Calculated properties

According to r2SCAN, antimony-121 Mössbauer spectra of hafnium silver antimonide (Hf$_{10}$AgSb$_{5}$) (I422, tetragonal) has a mean isomer shift δ with respect to InSb of 2.50 mm/s.
According to r2SCAN, the 121Sb Mössbauer spectrum of La2TiPd3Sb4 (P-4m2) has a mean isomer shift δ with respect to InSb of 0.72 mm/s.
According to r2SCAN+rVV10, antimony-121 Mössbauer spectra of Sb$_{4}$SiTe$_{7}$ (P$\bar{3}$m1, trigonal) has a mean isomer shift δ with respect to InSb of -5.99 mm/s.
At the r2SCAN+rVV10 level, the 121Sb Mössbauer spectrum of Sb8Te9 (R-3m) shows a mean isomer shift δ with respect to InSb of -5.29 mm/s.